DFT results

According to HSE06 hybrid DFT, substitutional barium on the hafnium site (Ba$_{\mathrm{Hf}}$) in monoclinic HfO$_{2}$ (charge -1, spin 1/2, about C1 symmetry, nucleus: O with 1 O at 2.04 Å and 4 Hf at 2.12 to 2.75 Å, with the most spin) (remark: this charge is never the stable one) has a principal component of A(¹⁷O) with the smallest absolute value of 0.47 MHz, a principal component of A(¹⁷O) with the second-largest magnitude of 2.16 MHz, a ¹⁷O principal hyperfine coupling constant (largest in magnitude) of -257 MHz and a core spin-polarisation contribution to A$_{iso}$(¹⁷O) of 74.1 MHz.

According to HSE06 hybrid DFT, N on O's site next to Zr on Si's site in α-quartz SiO2 [P3221] (charge +2, spin 1/2, about C1 symmetry, nucleus: O with 1 Si at 1.63 Å and 1 Zr at 1.91 Å, 2.76 Å from the atom with the most spin) has a principal component of A(¹⁷O) with the smallest absolute value of -1.44 MHz, a principal component of A(¹⁷O) with the second-largest magnitude of -1.98 MHz, a ¹⁷O principal hyperfine coupling constant (largest in magnitude) of -11.2 MHz and a core spin-polarisation contribution to A$_{iso}$(¹⁷O) of 2.57 MHz.

At the HSE06 hybrid DFT level, substitutional silver on the gallium site (Ag$_{\mathrm{Ga}}$) in monoclinic Ga$_{2}$O$_{3}$ (charge -1, spin 1/2, on the Ga site with 6 O at a mean 2.00 Å, about C1 symmetry, nucleus: O with 3 Ga at 1.85 to 2.07 Å and 1 Ag at 2.14 Å, 2.14 Å from the atom with the most spin) shows a principal component of A(¹⁷O) with the smallest absolute value of -33.8 MHz, a principal component of A(¹⁷O) with the second-largest magnitude of -33.9 MHz, a ¹⁷O principal hyperfine coupling constant (largest in magnitude) of -98.5 MHz and a core spin-polarisation contribution to A$_{iso}$(¹⁷O) of 17.9 MHz.

At the HSE06 hybrid DFT level, a germanium vacancy neighboring substitutional fluorine on the oxygen site (V$_{\mathrm{Ge}}$–F$_{\mathrm{O}}$) in quartz-type GeO$_{2}$ (charge 0, spin 1/2, about C1 symmetry, nucleus: O with 2 Ge at 1.74 to 1.75 Å, 2.88 Å from the atom with the most spin) shows a principal component of A(¹⁷O) with the smallest absolute value of -7.05 MHz, a principal component of A(¹⁷O) with the second-largest magnitude of -7.08 MHz, a ¹⁷O principal hyperfine coupling constant (largest in magnitude) of -14.9 MHz and a core spin-polarisation contribution to A$_{iso}$(¹⁷O) of 1.73 MHz.

At the HSE06 hybrid DFT level, substitutional silver on the magnesium site (Ag$_{\mathrm{Mg}}$) in MgO (charge +2, spin 1/2, about D4h symmetry, nucleus: O with 1 Ag at 2.02 Å and 5 Mg at 2.15 to 2.27 Å, 2.02 Å from the atom with the most spin, mean of 4 alike) shows a principal component of A(¹⁷O) with the smallest absolute value of -2.17 MHz, a principal component of A(¹⁷O) with the second-largest magnitude of -2.36 MHz, a ¹⁷O principal hyperfine coupling constant (largest in magnitude) of -23.6 MHz and a core spin-polarisation contribution to A$_{iso}$(¹⁷O) of 5.34 MHz.

According to HSE06 hybrid DFT, Mn on Hf's site in HfSiO4 [I41/amd] (charge -2, spin 5/2, about D2d symmetry, nucleus: O with 1 Si at 1.60 Å, 1 Hf at 2.15 Å and 1 Mn at 2.17 Å, 2.17 Å from the atom with the most spin, mean of 4 alike) has a principal component of A(¹⁷O) with the smallest absolute value of -7.17 MHz, a principal component of A(¹⁷O) with the second-largest magnitude of -7.48 MHz, a ¹⁷O principal hyperfine coupling constant (largest in magnitude) of -10.7 MHz and a core spin-polarisation contribution to A$_{iso}$(¹⁷O) of 0.36 MHz.

According to HSE06 hybrid DFT, Al on Zr's site next to F on O's site in HfZrO4 [Pc] (polar orthorhombic phase, Hf and Zr in alternate (001) planes, charge +1, spin 1/2, on the O site with 2 Hf and 1 Zr at a mean 2.11 Å, about C1 symmetry, nucleus: O with 2 Zr at 2.00 to 2.25 Å and 1 Hf at 2.13 Å, 2.78 Å from the atom with the most spin) (remark: a lower, rearranged state exists) has a principal component of A(¹⁷O) with the smallest absolute value of -0.68 MHz, a principal component of A(¹⁷O) with the second-largest magnitude of -0.85 MHz, a ¹⁷O principal hyperfine coupling constant (largest in magnitude) of -17.5 MHz and a core spin-polarisation contribution to A$_{iso}$(¹⁷O) of 4.57 MHz.

According to HSE06 hybrid DFT, substitutional lanthanum on the zirconium site neighboring substitutional gallium on the zirconium site (La$_{\mathrm{Zr}}$–Ga$_{\mathrm{Zr}}$) in monoclinic ZrO$_{2}$ (charge -1, spin 1/2, about C1 symmetry, nucleus: O with 1 O at 2.12 Å and 3 Zr at 2.14 to 2.18 Å, with the most spin) (remark: this charge is never the stable one) has a principal component of A(¹⁷O) with the smallest absolute value of 9.09 MHz, a principal component of A(¹⁷O) with the second-largest magnitude of 9.46 MHz, a ¹⁷O principal hyperfine coupling constant (largest in magnitude) of -238 MHz and a core spin-polarisation contribution to A$_{iso}$(¹⁷O) of 70.9 MHz.

At the HSE06 hybrid DFT level, the oxygen self-interstitial neighboring substitutional germanium on the yttrium site (O$_{\mathrm{i}}$–Ge$_{\mathrm{Y}}$) in cubic Y$_{2}$O$_{3}$ (charge 0, spin 1/2, on the Y site with 6 O at a mean 2.28 Å, about C1 symmetry, nucleus: O with 3 Y at 2.17 to 2.44 Å and 1 O at 2.19 Å, part of the defect and with the most spin) (remark: this charge is never the stable one) shows a principal component of A(¹⁷O) with the smallest absolute value of 72.0 MHz, a principal component of A(¹⁷O) with the second-largest magnitude of 74.8 MHz, a ¹⁷O principal hyperfine coupling constant (largest in magnitude) of -288 MHz and a core spin-polarisation contribution to A$_{iso}$(¹⁷O) of 104 MHz.

According to HSE06 hybrid DFT, a zinc vacancy neighboring substitutional silver on the zinc site (V$_{\mathrm{Zn}}$–Ag$_{\mathrm{Zn}}$) in ZnO (charge -2, spin 1/2, about Cs symmetry, nucleus: O with 3 Zn at 1.93 to 1.94 Å and 1 Ag at 2.39 Å, 2.39 Å from the atom with the most spin, mean of 2 alike) has a principal component of A(¹⁷O) with the smallest absolute value of -17.4 MHz, a principal component of A(¹⁷O) with the second-largest magnitude of -17.5 MHz, a ¹⁷O principal hyperfine coupling constant (largest in magnitude) of -52.8 MHz and a core spin-polarisation contribution to A$_{iso}$(¹⁷O) of 9.77 MHz.

At the HSE06 hybrid DFT level, substitutional cobalt on the lanthanum site (Co$_{\mathrm{La}}$) in hexagonal La$_{2}$O$_{3}$ (charge +2, spin 3, about Cs symmetry, nucleus: O with 5 La at 2.67 to 2.81 Å and 4 O at 2.96 to 2.98 Å, 3.35 Å from the atom with the most spin) (remark: a lower, rearranged state exists) shows a principal component of A(¹⁷O) with the smallest absolute value of 14.6 MHz, a principal component of A(¹⁷O) with the second-largest magnitude of 14.9 MHz, a ¹⁷O principal hyperfine coupling constant (largest in magnitude) of -49.1 MHz and a core spin-polarisation contribution to A$_{iso}$(¹⁷O) of 18.2 MHz.

At the HSE06 hybrid DFT level, C on O's site next to Y on Al's site in α-Al2O3 [R-3c] (charge +3, spin 1/2, about C1 symmetry, nucleus: O with 4 Al at 1.84 to 2.00 Å, 2.57 Å from the atom with the most spin) shows a principal component of A(¹⁷O) with the smallest absolute value of -3.82 MHz, a principal component of A(¹⁷O) with the second-largest magnitude of -3.96 MHz, a ¹⁷O principal hyperfine coupling constant (largest in magnitude) of -20.4 MHz and a core spin-polarisation contribution to A$_{iso}$(¹⁷O) of 4.13 MHz.